Calculated properties

r2SCAN+rVV10//rev-vdW-DF2 run on decomposition of surface-bound CCNH to surface-bound CCN and hydrogen adatom on Pt(111) (remark: not checked against measurements) finished: energy change of the surface reaction, each species adsorbed on its own = -0.02 eV
HSE06 ΔSCF on r2SCAN geometries run on amorphous In-Ga oxide (In:Ga = 1:5), In atom (neighbours O at 2.08, 2.11, 2.16, 2.25 and 2.26 Å; nearest metal Ga at 3.14 Å), defect-free, quenched sample 3 (remark: not checked against measurements; a learned potential made the glass) finished: core-electron binding energy shift ΔCEBE of In 3d from the In mean in the defect-free film = 0.22 eV
PBEsol ΔSCF on HSE06 geometries run on 4H-SiC slab with SiO₂-covered polar surfaces, C atom (bonded to 1 C at 1.57 Å and 3 Si at 1.92 to 1.94 Å; 1.7 Å from the defect's centre; 5.9 Å into the 4H-SiC from the interface at the C face (000-1) of 4H-SiC) at a Si vacancy (charge +1; spin moment 1 μB; 6.4 Å into the 4H-SiC from the interface at the C face (000-1) of 4H-SiC) in a stack (remark: atoms' shifts narrowly missed their lab check; one small model of the interface; atoms move off their sites) finished: C 1s initial-state shift with respect to the average binding energy in the interior of the 4H-SiC without the defect = 1.15 eV, screening term in ΔEB(C 1s), with the mean line inside the defect-free 4H-SiC taken as zero = -0.09 eV
PBEsol + harmonic transition-state theory on rescaled r2SCAN geometries and vibrations run on tungsten mononitride (Pm3̄m, No. 221), S diffusing interstitially, in its equilibrium configuration S kicks out a host N atom and occupies its site (remark: not checked against measurements; the lowest interstitial has a host atom off its site, which may take a high barrier to reach; in the undisturbed crystal it would dissolve less, bind to vacancies more strongly and perhaps move faster; one saddle of the network is mostly a move of host atoms, with an assumed prefactor; a lower path may have been missed; most of the impurity would be trapped at vacancies, so a measured diffusivity would be lower) finished: log10 diffusivity (m²/s, T = 100 °C) = -63.3, log10 diffusivity (m²/s, T = 400 °C) = -38.2, log10 diffusivity (m²/s, T = 800 °C) = -26.6, activation energy for diffusion from the Arrhenius slope at 400 °C = 4.16 eV, log10 D0 (D0 in m²/s, T = 400 °C) = -7.1
RPBE//rev-vdW-DF2 run on reaction Al(CH3CH(CH2)CH3)2(Cp)* → Al(CH3CH(CH2)CH3)(Cp)* + CH3CH(CH2)CH3* on Al-terminated D023-ZrAl3(110) (remark: this method puts whole depositions too far uphill) finished: energy change of the surface reaction, each species adsorbed on its own = -0.82 eV
RPBE at r2SCAN's lattice run on theta-aluminum oxide, Si replacing Al neighboring an O vacancy (SiAl–VO), charge -1, at a 3-fold site of O, C1 symmetry, atom: the defect's Si, with 3 O and 1 Al as neighbours finished: Einstein wavenumber ν̃_E in the stiffest direction with the remaining atoms held fixed = 503 cm^-1
transition-state theory on r2SCAN+rVV10 run on α-cristobalite SiO₂(101) slab with 4.9 single Si–OH groups per square nanometer of surface, reaction O-SiH2(SiH3)* + H2O → O-SiH2(OH)* + SiH4 (co-reactant's ligand exchange; following O-H* + Si3H8 → O-SiH2(SiH3)* + SiH4; the grafted Si is bonded to one O of the surface), periodic cell with a 1.63 nm² cross section (remark: this method missed its lab check on barriers) finished: log10 of the pseudo-first-order rate constant (s⁻¹) for reaction of a free site with the gas at 1 Torr and 100 °C = -9.5, log10 of the pseudo-first-order rate constant (s⁻¹) for reaction of a free site with the gas at 1 Torr and 200 °C = -7.3, log10 of the pseudo-first-order rate constant (s⁻¹) for reaction of a free site with the gas at 1 Torr and 300 °C = -5.9, log10 of the pseudo-first-order rate constant (s⁻¹) for reaction of a free site with the gas at 1 Torr and 400 °C = -4.9, common logarithm of the rate coefficient in s⁻¹ for reaction from the adsorbed state at T = 100 °C = -7.8, common logarithm of the rate coefficient in s⁻¹ for reaction from the adsorbed state at T = 200 °C = -3.8
harmonic transition-state theory on RPBE//rev-vdW-DF2 run on the reaction Hf(NH3)Br* → HfBr* + NH3* on Hf/N-terminated HfN(100) finished: log10 of the forward rate coefficient in s⁻¹ at 200 °C = 2.6, log10 of the forward rate coefficient in s⁻¹ at 300 °C = 4.3, log10 of the forward rate coefficient in s⁻¹ at 400 °C = 5.5, log10 of the reverse rate constant in s⁻¹ at 300 °C, per site at unit coverages = 7.0
HSE06 on r2SCAN geometries run on gallium zinc oxide (amorphous, 1 Ga per 5 Zn), O atom (bonded to 1 Ga and 3 Zn; 2.49 Å from the defect) at interstitial H (charge -1; as H on metal; nearest metals Zn at 1.6 Å, Zn at 1.7 Å, Zn at 2.7 Å, Zn at 2.9 Å and Zn at 3.0 Å) (remark: such values missed their lab check; a learned potential made the glass; usually not the lowest form at this charge; includes a lasting rearrangement of the glass) finished: NQCC C_Q for ¹⁷O = -2.99 MHz
r2SCAN meta-GGA run on carbon (Fd3̄m, No. 227), N interstitial at the 90° Shockley partial dislocation, Burgers vector 1/6⟨112⟩, line along ⟨110⟩, glide plane (111), core structure: glide set, with the double-period reconstruction, one defect per 10.1 Å of line (remark: this method missed its lab check in Si; the core shifts or is rebuilt, so it depends on the defects' spacing) finished: defect–dislocation interaction energy at EF = Eg/2 above the VBM, attraction counted as positive, charge +1 at the core and 0 in bulk = 5.60 eV, dislocation binding energy of the defect with charge +1, positive if attractive = 7.59 eV, dislocation binding energy of the defect with charge 0, positive if attractive = 5.46 eV, dislocation binding energy of the defect with charge -1, positive if attractive = 6.31 eV
r2SCAN on r2SCAN+rVV10 geometries run on organosilicate glass (SiCOH) with one methyl group to three Si (modelled as Si30C10O55H30), reaction Si-O + CH3OH → Si-OCH3 + H-O of one molecule with one Si-O bond, at the bond with the lowest transition state found (remark: barely checked against measurements; the glass is a bond-switching model; probably about 0.2 eV too low, to judge by coupled cluster on molecules) finished: transition-state energy above the molecule's lowest state beside the bond = 0.90 eV
PBEsol ΔSCF on r2SCAN geometries run on A-type lanthana, Al replacing La neighboring Hf replacing La (AlLa–HfLa), charge -1, atom: O with 1 Al at 1.77 Å, 1 Hf at 2.34 Å and 2 La at 2.48 to 2.49 Å, 1.8 Å from the defect (remark: such values missed their lab check) finished: O 1s core-level shift relative to the same site in the perfect crystal = 0.48 eV, O 1s core-level shift with respect to the site-averaged pristine bulk value = 0.61 eV
HSE06 ΔSCF run on a-HfO₂-coated a-In₂O₃, O atom (bonded to 1 O at 1.42 Å and 2 In at 2.20 to 2.22 Å; 3.6 Å from the defect's centre; 3.1 Å into the amorphous In2O3 from the interface) at an In vacancy with added 3 H (charge +6; 3.0 Å into the amorphous In2O3 from the interface) in a stack (remark: atoms' shifts narrowly missed their lab check; one small model of the interface; includes a wider rearrangement of the stack; an unsure alignment) finished: O 1s binding energy shift with respect to the same atom without the defect = 3.69 eV
r2SCAN molecular dynamics run on hydroxylated monoclinic HfO2(-111), with 2.3 terminal OH and 2.3 bridging OH per nm², one impact of a neutral 25 eV Ar atom, incident along the normal, aimed at a point 0.1 Å from the highest Hf atom, on a line that passes 1.78 Å from O 0.7 Å below the top and 0.10 Å from Hf 1.7 Å below the top, slab at 0 K, depths below the host's highest atom, negative above it (remark: one trajectory, not a mean) finished: projectile depth in the 39.7 fs snapshot = -0.16 Å, projectile depth in the 48.7 fs snapshot = -0.78 Å, projectile depth in the 57.7 fs snapshot = -1.42 Å
GGA-PBEsol run on Sb_n (n = 4) on O-precovered Ru(0001) (¼ ML O in hcp hollows, 2×2 periodicity), no chemical reaction with the support (remark: the same calculation in r2SCAN+rVV10 missed its lab check) finished: heaped or upright minus flat-lying energy difference = 1.76 eV
r2SCAN+rVV10 run on SnF₄(001) facet, reaction SnBr3* + F* + SiBr4(g) → SnBr4* + SiFBr3(g) at a top Sn atom (originally bonded to 6 F), lateral cell area of 1.65 nm² (remark: not checked against measurements; a state may be metastable) finished: energy of reaction for ligand uptake = -0.49 eV
r2SCAN meta-GGA run on tungsten (Im3̄m, No. 229), ordered Re-for-W substitution (1 per 16 W sites), uncharged W₁₅Re ordered cell, symmetry Pm-3m, pulled along [100] under uniaxial stress finished: true tensile stress at 13.6% strain = 31.0 GPa, true tensile stress at 15% strain = 30.7 GPa, true tensile stress at 17.5% strain = 29.2 GPa
harmonic transition-state theory on optB88-vdW//rev-vdW-DF2 run on elementary step Al(CH₃CH(CH₂)CH₃)2* + RuF₅* → Al(CH₃CH(CH₂)CH₃)2F* + RuF₄* over RuAl(100) with Al termination (remark: the same calculation in rev-vdW-DF2 missed its lab check on barriers; a lower minimum lies just before the saddle; only an estimate, as no saddle converged) finished: log10 of the forward reaction rate per site in s⁻¹ at unit coverages and 200 °C = 11.3, log10 of the forward reaction rate per site in s⁻¹ at unit coverages and 300 °C = 11.6, log10 of the forward reaction rate per site in s⁻¹ at unit coverages and 400 °C = 11.9
G0W0@ωB97X-D3(BJ)//ωB97X-D3(BJ) run on gaseous CoHCl, name: chlorohydridocobalt (remark: not checked against measurements) finished: ionization energy of occupied level 1, counted from the highest, degenerate levels grouped = 11.2 eV, ionization energy of occupied level 2, counted from the highest, degenerate levels grouped = 11.4 eV, ionization energy of occupied level 3, counted from the highest, degenerate levels grouped = 11.4 eV, ionization energy of occupied level 4, counted from the highest, degenerate levels grouped = 11.4 eV, ionization energy of occupied level 5, counted from the highest, degenerate levels grouped = 11.4 eV, ionization energy of occupied level 6, counted from the highest, degenerate levels grouped = 12.5 eV
rev-vdW-DF2//r2SCAN+rVV10 run on β-ZrF₄(100) slab, reaction Zr(CH3CN)2* + 4 F* → Zr vacancy + ZrF4(CH3CN)2(g) at a top Zr atom (originally bonded to 6 F), lateral cell area of 1.54 nm² (remark: not checked against measurements) finished: etch product desorption energy = 3.63 eV
r2SCAN meta-GGA run on gallium zinc oxide (amorphous, 1 Ga per 1 Zn), O atom (bonded to 2 Ga and 1 Zn; 3.42 Å from the defect) at an O vacancy (charge 0; the missing O was bonded to 2 Ga and 1 Zn; nearest metals Ga at 1.5 Å, Ga at 1.7 Å, Zn at 2.5 Å, Ga at 3.5 Å and Ga at 3.8 Å) (remark: such values missed their lab check; a learned potential made the glass) finished: NQCC C_Q for ¹⁷O = 4.67 MHz, quadrupole asymmetry parameter η = 0.69
r2SCAN ΔSCF run on InGaZnO₄ (amorphous, quench rate = 270 K/ps), O atom (of those within 4 Å) whose 1s level changes most at an O vacancy holding one H (charge -1; with two electrons trapped on metals) (remark: not checked against measurements; a learned potential made the glass; most sites may ionize in a larger cell; some sites aren't minima in HSE06; some sites include a lasting rearrangement of the glass; most sites are probably less stable than at charge +1) finished: 1-standard-deviation spread of the O 1s XPS chemical shift over 26 sites = 0.55 eV
r2SCAN meta-GGA run on amorphous phase of In-Ga-Zn-O with 2:1:1 cation stoichiometry, O atom (bonded to 1 Ga and 3 Zn; 2.64 Å from the defect) at an O vacancy with one H 2.1 Å away (charge -1; as H on metal; the missing O was bonded to 2 Ga and 1 Zn; the metals nearest to the vacant site are Ga at 1.6 Å, Zn at 1.9 Å, Ga at 1.9 Å, Ga at 2.7 Å and Zn at 3.4 Å) (remark: such values missed their lab check; a learned potential made the glass; it may ionize in a larger cell; metals trap two of the electrons, and in HSE06 such forms are almost never as stable as charge +1) finished: NQCC C_Q for ¹⁷O = -2.50 MHz, quadrupole asymmetry parameter η = 0.71
r2SCAN meta-GGA run on indium zinc oxide (amorphous, 1 In per 5 Zn), O atom (bonded to 4 Zn; 2.69 Å from the defect) at interstitial H (charge -1; as H on metal; nearest metals Zn at 1.6 Å, Zn at 1.9 Å, Zn at 2.1 Å, Zn at 3.0 Å and Zn at 3.1 Å) (remark: not checked against measurements; a learned potential made the glass; usually not the lowest form at this charge; without the cell's charged background, about 0.2 eV higher per unit of positive charge; with the core hole its sign may differ) finished: initial-state oxygen 1s core-electron binding energy minus its mean value in the film without defects = -0.46 eV, O 1s binding energy shift without final-state effects, relative to the same atom in the absence of the defect = -0.11 eV
HSE06 hybrid DFT run on zircon-type hafnium orthosilicate, vanadium replacing Hf, N↑ − N↓ equivalent to 1 μB at q = 0 and 2 μB at q = -1 (remark: such energies were too low in their lab check) finished: vertical PL energy, conduction band electron captured by the defect at q = 0 = 3.39 eV, vertical absorption energy for exciting an electron from the defect at charge -1 to the conduction band = 5.84 eV, photon energy of vertical emission on hole capture at charge -1, if radiative = 1.40 eV, vertical photoionisation energy for hole release from charge state 0 = 3.85 eV
r2SCAN meta-GGA run on tantalum trialuminide (I4/mmm, No. 139), D0₂₂, uniaxial tension along [101], other stresses relaxed finished: separation of the tantalum–aluminum neighbours most extended by the load at 0% applied tensile strain = 2.861 Å, separation of the tantalum–aluminum neighbours most extended by the load at 1% applied tensile strain = 2.888 Å, separation of the tantalum–aluminum neighbours most extended by the load at 2.5% applied tensile strain = 2.931 Å, separation of the tantalum–aluminum neighbours most extended by the load at 5% applied tensile strain = 3.005 Å, separation of the tantalum–aluminum neighbours most extended by the load at 7.5% applied tensile strain = 3.083 Å, separation of the tantalum–aluminum neighbours most extended by the load at 10% applied tensile strain = 3.167 Å
HISS run on N vacancy decorated with 2 H atoms in the interfacial region of Al₂O₃ on Al₀.₂₅Ga₀.₇₅N(0001), Ga-face Al₀.₂₅Ga₀.₇₅N(0001)/Al₂O₃, interface no. 1, 1.5 Å on the Al₀.₂₅Ga₀.₇₅N side (remark: one site in one model; not checked against measurements) finished: binding energy against dissociation into 2 free H atoms (positive = bound), with charge 0 conserved = 4.49 eV, binding energy against dissociation into 2 free H atoms (positive = bound), with charge -1 conserved = 5.14 eV, binding energy against dissociation into 2 free H atoms (positive = bound), with charge -2 conserved = 4.81 eV, binding energy against dissociation into 2 free H atoms (positive = bound), with charge -3 conserved = 4.53 eV, binding energy relative to 2 free H atoms (positive if bound), Fermi level at the CBM of Al₀.₂₅Ga₀.₇₅N = 5.14 eV
transition-state theory with Eckart tunneling on CCSD(T)//ωB97X-D3(BJ) run on homogeneous gas-phase silylation step SiBr₄ + SiHCl₃ → SiBr₃SiCl₃ + HBr (remark: not checked against measurements; its basis overbinds saddles with such heavy atoms, so the barrier is probably too low) finished: log10 of the high-pressure-limit rate constant (cm³ molecule⁻¹ s⁻¹) at 100 °C = -54.6, log10 of the high-pressure-limit rate constant (cm³ molecule⁻¹ s⁻¹) at 200 °C = -46.2, log10 of the high-pressure-limit rate constant (cm³ molecule⁻¹ s⁻¹) at 300 °C = -40.7, log10 of the high-pressure-limit rate constant (cm³ molecule⁻¹ s⁻¹) at 400 °C = -36.8
DD-r2SCAN run on HfZrO4 (Pc), W on Hf's site next to interstitial H, net spin 2 μB at charge -1 and 1 μB at charge -2, in a metastable form at charge -1 (remark: such values missed their lab check) finished: vertical PL energy, conduction band electron captured by the defect at q = -1 = 0.10 eV, vertical absorption energy for exciting an electron from the defect at charge -2 to the conduction band = 2.60 eV
HSE06 on r2SCAN geometries run on amorphous In-Ga-Zn oxide (In:Ga:Zn = 2:3:1), O atom (bonded to 2 In and 2 Ga; 2.65 Å from the defect) at an O vacancy holding one H (charge +1; as H on metal; the missing O was bonded to 2 In and 2 Ga; nearest metals Ga at 1.9 Å, Ga at 2.4 Å, In at 2.4 Å, In at 2.8 Å and In at 3.4 Å) (remark: such values missed their lab check; a learned potential made the glass) finished: NQCC C_Q for ¹⁷O = -3.17 MHz
transition-state theory on r2SCAN+rVV10 run on otherwise H-covered 3C-SiC(001)-2×1, reaction AlCl3(g) → AlCl2* + Cl* (dissociative adsorption) at the two atoms of one dimer (bare Si and bare Si), 1.52 nm² cell (remark: this method missed its lab check on barriers; a higher saddle may lie on the way; the saddle covers only a later part of the step) finished: log10 of the rate constant in s⁻¹ from the start of the path at 1100 °C = 12.2, log10 of the rate constant in s⁻¹ from the start of the path at 1350 °C = 12.3, log10 of the rate constant in s⁻¹ from the start of the path at 1600 °C = 12.3
optB88-vdW//rev-vdW-DF2 run on O₃ adsorbed on Ir(111) precovered with 1.9 hfac per nm², 1.61 nm² cell, hfac: hexafluoroacetylacetonate (remark: the same calculation in rev-vdW-DF2 missed its lab check on clean surfaces; the layer rearranges into a higher form than its reference, and a lower one may exist; an adsorbed state may be short-lived; it may split as it lands) finished: Ead (negative = bound) = -2.60 eV